DFT results

Formula; Space group; Theory; Remark; Calculated band-gap energy [eV]
Ca4 La1 Pd2; P2₁/m; r2SCAN; -; 0.00
B1 Na1 O4 Zn2; I-42m; HSE06; -; 4.37
F6 Na2 Te1; P-31m; HSE06; -; 5.39
Se8 Sn1 V4; F-43m; HSE06; -; 0.00
Ag1 Cs2 I6 Np1; P-3m1; HSE06; -; 3.15
Ag3 Ge5 Sr6; Cm; r2SCAN; -; 0.00
Ga12 Nd2 Pd1; P4/nbm; r2SCAN; 4f levels left out; 0.00
Np1 Rb2 S6 Tl3; C2/m; HSE06; -; 1.74
Ag1 Mn1 S4 Sn1; Imma; HSE06; -; 0.72
S5 Sb1 Y5; C2/m; HSE06; -; 0.00
C₅H₇Cl₂N₅O; Pnma; HSE06; -; 4.44
K3 Nb1 O8 Ti2; P-3m1; HSE06; -; 4.10
La2 Mg1 Mn1 O6; R-3; GW (G₀W₀@r2SCAN); -; 4.34
Be1 Mn1 Rb1 S3; Cmcm; HSE06; -; 1.18
Nd2Cu2O5; Pbam; HSE06; 4f levels left out; 3.21
N2 Pa1 Rb1; R-3m; HSE06; -; 3.09